Simulation summary

[optB88-vdW//rev-vdW-DF2] Langmuir–Hinshelwood step NH3* + F* → NH2* + HF* on the (321) surface of Mo precovered with 10.8 F per nm², surface cell area 1.11 nm² (remark: the same calculation in rev-vdW-DF2 missed its lab check on clean surfaces' barriers): E_TS − E(separately adsorbed products) = 0.40 eV
[optB88-vdW//rev-vdW-DF2] the reaction H2O2* → OOH* + H* on Rh(111) precovered with 1.9 (MeCp) per nm², 1.57 nm² cell (remark: the same calculation in rev-vdW-DF2 missed its lab check on clean surfaces' barriers; an adsorbed state may be short-lived): E_TS − E(separately adsorbed products) = 0.84 eV
[optB88-vdW//rev-vdW-DF2] dissociation of adsorbed H2O2 into adsorbed OOH and H on CO-precovered Ir(111) (7.8 CO per nm²), surface cell area 1.03 nm² (remark: the same calculation in rev-vdW-DF2 missed its lab check on clean surfaces' barriers; the layer rearranges into a higher form than its reference, and a lower one may exist; an adsorbed state may be short-lived): E_TS − E(separately adsorbed products) = 0.48 eV
[RPBE//rev-vdW-DF2] the reaction SiH2Cl2* → SiHCl2* + H* on Si-terminated Mo3Si(110) precovered with 5.9 I per nm², 1.35 nm² cell (remark: an adsorbed state may be short-lived): E_TS − E(separately adsorbed products) = 0.02 eV
[RPBE//rev-vdW-DF2] Si2H6* → SiH3SiH2* + H* on Ru(0001) precovered with 11.8 F/nm², surface cell area 1.02 nm² (remark: an adsorbed state may be short-lived; the barrier may be too high, as the path starts above the reactants' lowest state; an earlier saddle may be higher): E_TS − E(separately adsorbed products) = 0.97 eV
[RPBE//rev-vdW-DF2] reaction CH4* → CH3* + H* on Si-terminated IrSi(011) (axes b < a < c) precovered with 8.9 CH3 per nm², surface cell area 1.57 nm² (remark: the layer has a lower arrangement that the search missed; counts from the reactant's rearranged layer; the top may be too high, as its layer is in a higher form than the reactant's): E_TS − E(separately adsorbed products) = 1.32 eV, transition-state energy relative to the gas-phase reactant = 2.76 eV, transition-state destabilisation relative to the clean surface, both energies referenced to the gas (positive = less stable) = 1.40 eV
[RPBE//rev-vdW-DF2] reaction Si2H6* → 2 SiH3* on Ru/Si-terminated CsCl-type RuSi(110) precovered with 6.2 CO per nm², surface cell area 0.97 nm²: E_TS − E(separately adsorbed products) = 2.18 eV, transition-state energy relative to the gas-phase reactant = 1.60 eV, transition-state destabilisation relative to the clean surface, both energies referenced to the gas (positive = less stable) = 2.44 eV
[r²SCAN+rVV10//rev-vdW-DF2] SiH3Cl* → SiH3* + Cl* on the Si-terminated TaSi2(10-12) surface with 7.9 CH3/nm² preadsorbed, surface cell area 1.53 nm² (remark: the same calculation in rev-vdW-DF2 missed its lab check on clean surfaces' barriers; the surface itself rearranges; the layer has a lower arrangement that the search missed; the barrier may be far too high, as the path may not begin at the reactant's lowest pose; the saddle has no imaginary mode on a rigid slab; further bonds break past the saddle): E_TS − E(separately adsorbed products) = 1.96 eV
[rev-vdW-DF2] formation of SiH3* and H* from SiH4* on the Co/Si-terminated CoSi(100) slab with CH2CHCH2 preadsorbed at a surface density of 3.4 nm⁻², surface cell area 1.17 nm² (remark: this method missed its lab check on clean surfaces' barriers; the layer rearranges into a higher form than its reference, and a lower one may exist): E_TS − E(separately adsorbed products) = 0.39 eV, transition-state energy relative to the gas-phase reactant = -0.63 eV
[rev-vdW-DF2] reaction NiCl2* → NiCl* + Cl* on Ni-terminated δ-Ni2Si(100) (axes b < a < c) precovered with 7.6 CH3 per nm², surface cell area 1.05 nm² (remark: this method missed its lab check on clean surfaces' barriers; the surface itself rearranges; the layer rearranges into a higher form than its reference, and a lower one may exist; the saddle has no imaginary mode on a rigid slab; the search may have missed a lower arrangement of the layer): E_TS − E(separately adsorbed products) = 0.76 eV